{"compound": "hexagonal TiCrIr6", "space_group": "#187", "system": "Ni substituting for Ir (NiIr) (site 2 of 2), 1 in 18", "method": "HSE", "D(E) averaged from about 0.4 eV below to about 0.4 eV above E_F [states/eV per atom]": 0.416}
{"compound": "trigonal ZnV2O4", "space_group": "#156", "system": "neutral O vacancy defect (Va_O) (site 5 of 12), 42-atom cell", "method": "WC", "D(E) averaged from about 0.4 eV below to about 0.4 eV above E_F [states/eV per atom]": 0.586, "spin polarization near the Fermi level [%]": 81.34, "net magnetic moment of the simulation cell (spin only) [Bohr magnetons]": 23.79, "maximum atom-resolved spin moment [Bohr magnetons]": 1.883}
{"compound": "NiSi2", "space_group": "Fm-3m", "system": "Ti substituting for Si, 1 in 16", "method": "r²SCAN", "D(E) averaged from about 0.4 eV below to about 0.4 eV above E_F [states/eV per atom]": 0.277}
{"compound": "rhombohedral In2TeSe", "space_group": "#166", "system": "P substituting for Se (PSe), 14.3% P", "method": "LAK", "D(E) averaged from about 0.4 eV below to about 0.4 eV above E_F [states/eV per atom]": 0.419}
{"compound": "rhombohedral Sr5InAl8", "space_group": "#166", "method": "HSE", "D(E) averaged from about 0.4 eV below to about 0.4 eV above E_F [states/eV per atom]": 0.368}
{"compound": "cubic CrMn2Ga", "space_group": "#225", "method": "vdW-DF-cx", "remark": "doubtful", "D(E) averaged from about 0.4 eV below to about 0.4 eV above E_F [states/eV per atom]": 0.947, "spin polarization near the Fermi level [%]": -53.73, "maximum atom-resolved spin moment [Bohr magnetons]": 0.896}
{"compound": "Ti6Pt7Al16", "space_group": "Fm-3m", "system": "Hf substituting for Ti, 1 in 6", "method": "WC", "D(E) averaged from about 0.4 eV below to about 0.4 eV above E_F [states/eV per atom]": 0.322}
{"compound": "monoclinic Ca2CuGe2", "space_group": "#12", "system": "Hf substituting for Ca (HfCa) (11-fold site), 1 in 12", "method": "HSE", "D(E) averaged from about 0.4 eV below to about 0.4 eV above E_F [states/eV per atom]": 0.211}